DFT (r2SCAN) predicts that Lu2Al3C3N (space group P63/mmc) has a formation energy from the elements of -0.82 eV atom⁻¹.
DFT (r2SCAN) gives SrMo4O8 (space group P-1) an atomic volume of 14.0 A^3/atom.
DFT (r2SCAN) gives TcAlGe (space group P4/nmm) an atomic volume of 14.2 A^3/atom.
DFT (r2SCAN) gives La3NiRh2P3 (space group P63/mmc) a net spin moment of 0.00 μB per atom.
hybrid DFT (HSE06) predicts that BiP2O6 (space group Ccce) has a theoretical energy band gap of 3.93 eV.
r²SCAN+rVV10 predicts that the AuAlTe2(110) surface (space group I-42d) has a valence band maximum below the vacuum level of 5.27 eV.
r²SCAN+rVV10 gives LaTe3S (space group P21/m) (spin-restricted) an atomic volume of 30.0 A^3/atom.
DFT (r2SCAN) gives the KCdP3(101) surface (space group P212121) a valence band maximum below the vacuum level of 3.34 eV.